Simulation summary

When undoped CdS (sphalerite, F-43m) is measured, the band gap is 2.42 eV (298 K).
Task: estimate the DD-RSH-CAM result for a titanium dopant on a cadmium site in zinc-blende CdS (1 in 16).
Answer: calculated largest energy gap near the Fermi level 1.441 eV and calculated energy of the lowest unoccupied state relative to the highest occupied state 1.116 eV

Q: What does DFT-PBEsol give for the (010) surface of VMo (Pmmn) (13.0 Å film)?
A: The calculated band gap is 0.00 eV.